{"formula": "Hf3SSe2Te3", "sg": "Cm, no. 8", "xc": "rev-vdW-DF2", "remark": "doubtful: it includes the strain energy of another functional's geometry", "formation enthalpy [eV atom⁻¹]": -1.1}
{"formula": "RhCo", "sg": "P-6m2, no. 187", "xc": "DFT (PBE)", "formation enthalpy [eV atom⁻¹]": 0.0}
{"formula": "Zn7CdS4Se3Te", "sg": "Pm", "xc": "PET-OMAD-S (machine-learned potential)", "formation enthalpy [eV atom⁻¹]": -0.7}
{"formula": "CdZn4Se5", "sg": "I-4m2, no. 119", "xc": "PET-OMat-S+D3(BJ) (machine-learned potential)", "formation enthalpy [eV atom⁻¹]": -0.6}